Calculated properties

compound	symmetry	functional	average interband contribution to Im(ε) in the 800–2500 nm range
Ta4NbIn	C2/m, no. 12	r²SCAN	48
TaSe	R-3m, no. 166	r2SCAN+rVV10	6.8
La4GeTeSe2	P2/m, no. 10	r2SCAN+rVV10	5.3
Sc3CuGa2	P-3m1, no. 164	r²SCAN	20
YRh3Si2	P6/mmm	r²SCAN	30
La2MgZn6	P-3m1	r²SCAN	46
NiPt2Au	P4mm, no. 99	r²SCAN	55
Ba2Au4GeSb3	P-4m2, no. 115	r2SCAN+rVV10	27